Simulation summary

LiHg2Cd (Cmcm) was studied in GGA-PBEsol, where its PBEsol temperature derivative of pressure at constant volume and 300 K equals 4.85 MPa/K.
trigonal Zr<sub>2</sub>S (P-3m1) was studied in r²SCAN+rVV10, where its magnetization M equals 0.00 μB per atom.
Within r²SCAN, hexagonal Al<sub>3</sub>Be<sub>2</sub>CoTh<sub>3</sub> (P-62m) is found to have a resistivity ρ at 300 K of 89.4 μΩ·cm.
Within HSE, monoclinic LiNb<sub>3</sub>O<sub>8</sub> (lithium triniobate) (P2<sub>1</sub>/c) is found to have a formation energy per atom of -2.72 eV atom⁻¹.
Within r²SCAN+rVV10, orthorhombic PdBaO<sub>2</sub> (Cmcm) is found to have a formation energy per atom of -1.83 eV atom⁻¹.
rhombohedral Y<sub>4</sub>NaSe<sub>5</sub> (R-3m) was studied in r²SCAN+rVV10, where its formation energy per atom equals -2.02 eV atom⁻¹.
trigonal In<sub>6</sub>MgK<sub>2</sub> (P-3m1) was studied in r²SCAN, where its formation energy per atom equals -0.17 eV atom⁻¹.
When Ti4La4BaO15 (P-3c1) is measured, the static permittivity is 44.4 (ceramic, microwave frequency, 98.4% dense). trigonal Ti<sub>4</sub>La<sub>4</sub>BaO<sub>15</sub> (P-3c1) was studied in r²SCAN, where its ε<sub>s</sub> equals 85.2.
Within r²SCAN+rVV10, monoclinic NiGeSe (P2<sub>1</sub>/c) is found to have a V/N of 16.5 Å³ per atom.
tetragonal Nb<sub>5</sub>Sb<sub>4</sub> (I4/m) was studied in r²SCAN, where its solar absorptance of a flat surface equals 47 % and its daylight transmittance at a film thickness of 200 nm equals 0.0 %.
Within r²SCAN+rVV10, rhombohedral TiCuS<sub>2</sub> (R3m) is found to have a solar absorptance of a flat surface of 61 %, a LSPR quality factor −ε′/ε″ (λ = 1064 nm) of 0.00, an optical reflectance for 1064 nm light of 42 %, a daylight transmittance at a film thickness of 10 nm of 51 %, a difference in reflectivity between polarization directions at a wavelength of 1064 nm of 5 points and a plasma frequency anisotropy ω<sub>p</sub>,mid/ω<sub>p</sub>,max along the principal axes of 1.
tetragonal Cu<sub>4</sub>Ru<sub>4</sub>Ti<sub>5</sub> (I4/mmm) was studied in r²SCAN, where its magnetization M equals 0.00 μB per atom.
tetragonal PbCaF<sub>4</sub> (I4<sub>1</sub>/amd) was studied in r²SCAN+rVV10, where its formation energy per atom equals -3.42 eV atom⁻¹.
rhombohedral InY<sub>2</sub>KTe<sub>4</sub> (R-3m) was studied in r²SCAN+rVV10, where its maximum eigenvalue of the hole effective-mass tensor equals 0.72 m_0, its energy separation between the highest and second-highest valence bands at the VBM k-point equals 1.01 eV, its smallest splitting between the lowest and next conduction bands near the conduction band minimum equals 0.10 eV, its minimum splitting between the top two valence bands near the VBM equals 0.92 eV and its N<sub>v</sub>*K* (electrons) equals 6.1.
hexagonal AuMgHo (P-62m) was studied in r²SCAN, where its crystallographic density D<sub>x</sub> equals 9.66 g cm⁻³, its energy above the lowest-energy combination of other phases equals -49 meV per atom and its electronic density of states at the Fermi level N(E<sub>F</sub>) equals 0.66 per eV per atom.
orthorhombic TaCsS<sub>3</sub> (Cmc2<sub>1</sub>) was studied in HSE, where its computed direct gap E<sub>g</sub>^dir equals 1.26 eV.